We ran r2SCAN+rVV10 on AgAl2Cu3Ni (space group Cm, monoclinic) and found that its formation enthalpy is -0.2 eV/atom.

When AlNi6Zr (space group P4/mmm, tetragonal) is calculated with HSE06 (remark: doubtful: it includes the strain energy of another functional's geometry), the formation enthalpy is -0.4 eV/atom.

We ran SevenNet-l3i5 (machine-learned potential) on CaLa2ZrO6 (space group R3) and found that its formation enthalpy is -3.3 eV/atom.

We ran r2SCAN on HfSnZrSe5Te (space group Cm) (remark: doubtful: it includes the strain energy of another functional's geometry) and found that its formation enthalpy is -1.1 eV/atom.

When YLu2F3Br6 (space group C2/m) is calculated with r2SCAN+D3(BJ)-ATM, the formation enthalpy is -3.0 eV/atom.

When CsRbLi2Cl4 (space group Amm2) is calculated with rSCAN (remark: doubtful: it includes the strain energy of another functional's geometry), the formation enthalpy is -2.1 eV/atom.

When CdHg4S5 (space group I-4m2, tetragonal) is calculated with r2SCAN, the formation enthalpy is -0.3 eV/atom.

We ran r2SCAN on GeMoSiZr (space group Pmm2, orthorhombic) and found that its formation enthalpy is -0.3 eV/atom.

When Ti2VMoN2 (space group Imm2) is calculated with r2SCAN+D3(BJ)+SOC, the formation enthalpy is -1.1 eV/atom.

We ran r2SCAN+D3(BJ)+SOC on PdInSn (space group P42/mmc) and found that its formation enthalpy is -0.4 eV/atom.

We ran r2SCAN+D3(BJ) on BrI3La4Pt4 (space group Cm, monoclinic) and found that its formation enthalpy is -1.6 eV/atom.

We ran LDA on AgO (space group P42/mmc) and found that its formation enthalpy is -0.3 eV/atom. Measurements on Ag2O2 (P21/c) find a formation enthalpy of -24.3 kJ/mol, or -0.063 eV/atom (single crystal, 298 K).

When Au2CdSiTe4 (space group I-42m) is calculated with HSE06, the formation enthalpy is -0.2 eV/atom.

We ran PET-OMat-S+D3(BJ) (machine-learned potential) on CaCsSb (space group P4/nmm, tetragonal) and found that its formation enthalpy is -0.8 eV/atom.

When LiScSe2 (space group P-3m1, trigonal) is calculated with r2SCAN, the formation enthalpy is -1.8 eV/atom.

When Ge2PtSSe5 (space group Cm, monoclinic) is calculated with r2SCAN-L (remark: doubtful: it includes the strain energy of another functional's geometry), the formation enthalpy is -0.3 eV/atom.

When CaCu2O3 (space group Pmmn, orthorhombic) is calculated with SCAN (remark: doubtful: it includes the strain energy of another functional's geometry), the formation enthalpy is -1.6 eV/atom.

When BiKLaRbSe4 (space group P2/m, monoclinic) is calculated with PET-OMat-S (machine-learned potential), the formation enthalpy is -1.3 eV/atom.

We ran LDA on NbWSSe3 (space group P3m1) and found that its formation enthalpy is -0.8 eV/atom.

We ran mBEEF on CaS4Sr3 (space group Pm-3m, cubic) and found that its formation enthalpy is -2.4 eV/atom.

When Br2Ca4STe (space group P2/m, monoclinic) is calculated with r2SCAN, the formation enthalpy is -1.8 eV/atom.

We ran r2SCAN on CNPt2Zr4 (space group P-3m1, trigonal) and found that its formation enthalpy is -1.1 eV/atom.

We ran r2SCAN on NaAlMo2O8 (space group P-3m1) and found that its formation enthalpy is -2.4 eV/atom.

When CHf2N2Ti (space group Imm2, orthorhombic) is calculated with PBEsol, the formation enthalpy is -1.6 eV/atom.